| formula | system | method | remark | ⁹³Nb principal hyperfine coupling constant of smallest magnitude [MHz] | ⁹³Nb principal hyperfine coupling constant of intermediate magnitude [MHz] | largest-magnitude principal value of the ⁹³Nb hyperfine tensor [MHz] | core spin-polarization correction to the Fermi-contact hyperfine parameter a_iso of ⁹³Nb [MHz] |
|---|---|---|---|---|---|---|---|
| monoclinic zirconium dioxide | Nb_Zr-N_O pair, charge -1, spin 1/2, on the O site with 4 Zr at a mean 2.21 Å, about C1 symmetry, nucleus: Nb with 6 O at 2.03 to 2.28 Å and 1 N at 2.04 Å, part of the defect and with the most spin | DFT-HSE06 | transition-metal guests' couplings missed their lab check; much of the isotropic part may be the PAW potential's error; the PAW potential put a test molecule's isotropic part far off; the orbital term is left out, and may be large | -90.9 | -238 | -450 | -48.1 |